We ran DFT (r2SCAN) on the (011) surface of MgNb2O6 (Pbcn) (remark: perhaps lowered by a distortion) and found that its surface energy is 1.1 J/m².
When CrB-type niobium monoboride (111) (Cmcm, #63) is calculated with DFT (r2SCAN), the surface energy is 3.1 J/m².
When AgK2P (Cmcm, #63) is calculated with DFT (r2SCAN), the net magnetic moment is 0.0 μB per atom.
When Th2OsSi2 (C2/m) is calculated with r2SCAN+rVV10, the volume is 22 Å³ per atom.
When rock-salt SrTe (Fm-3m) is calculated with hybrid DFT (HSE06), the complexity factor of the holes in HSE06 is 1.8, the hole mass in HSE06, in the lightest direction is 0.52 mₑ, the hole mass in HSE06, in the heaviest direction is 0.52 mₑ, the least vertical distance from the holes' band to the next, near its edge, in HSE06 is 0.00 eV, the assured complexity factor of the holes in HSE06 is 1.8 and the assured density-of-states mass of the holes in HSE06 is 0.75 mₑ.
We ran DFT (r2SCAN) on Bi8Cu3Pr4 (P-42m, #111) and found that its formation energy is -0.6 eV per atom.
When CuNaSe2 (Pnnm, #58) is calculated with DFT (r2SCAN), the formation energy is -0.6 eV per atom.
When silicon monotelluride (Cmc2_1, #36) is calculated with G0W0 from r2SCAN, the calculated band gap by G0W0 is 1.18 eV. When SiTe (amorphous) is measured, the optical gap is 1.24 eV (mobility edge to mobility edge transition, pump-probe reflectivity).